First-principles data

crystal, symmetry, case, method, remark, result, experiment
Ti5MoSi2, P-4m2, -, PBEsol, -, formation energy -0.52 eV/atom, -
In2Ga2Al2PN5, C2, -, PET-OMat-S (machine-learned potential), -, volume 14.0 Å³/atom, -
Sc3As2S, Immm, "(0 0 1) face, t_film = 11.3 Å", AM05, -, density of states within about 0.2 eV of the Fermi level 0.473 states/eV per atom, -
SrAu5Zn, I-4m2, "(1 0 0) face, t_film = 10.7 Å", PBEsol, doubtful, density of states within about 0.2 eV of the Fermi level 0.321 states/eV per atom, -
Sr2AgCu3P4, C222, "Mn substituting for Cu (Mn_Cu) (5-fold site), 1 of 9 replaced", PBEsol, -, density of states within about 0.4 eV of the Fermi level 0.322 states/eV per atom, -
Sr3VSi2O8, P-3m1, "P substituting for Si (P_Si), 1 of 6 replaced", BEEF-vdW, -, largest spin moment on one atom 2.760 μB, -
beta-WB, -, "(1 0 0) face, t_film = 7.9 Å", r²SCAN, -, calculated band gap 0.00 eV, "bulk WB (β, orthorhombic Bf CrB-type, Cmcm): band gap = 0 eV (metallic, no gap)"
TiAuAl, P63/mmc, "(11-20) surface, 4.4 Å film", r²SCAN, -, calculated band gap 0.00 eV, -